Calculations on SnO2(110) (rutile, initially clean) following 1:2 O-to-Cl exchange of 2.3 O/nm² (1.29 nm² cell) with r²SCAN+rVV10 (remark: from a provisional projection; sensitive to the slab's thickness) yield a mean ICOHP per Cl-Sn bond, added Cl with 2 Sn neighbors of -3.80 eV and a mean ICOBI per Cl–Sn bond, added Cl with 2 Sn neighbours of 0.49.